formula, case, theory, remark, nuclear quadrupole coupling constant C_Q of ¹⁷O [MHz]
melt-quenched amorphous InGaZnO₄ (quench rate 3 K/ps), "O atom (bonded to 2 In and 1 Ga; 3.36 Å from the defect) (the lower in coupling of 2 such) at interstitial H (charge +1; as a hydroxyl; nearest metals Zn at 2.4 Å, Zn at 2.4 Å, In at 2.5 Å, Ga at 2.6 Å and Ga at 2.9 Å)", HSE06 on r2SCAN geometries, such values missed their lab check; a learned potential made the glass; includes a lasting rearrangement of the glass, 4.39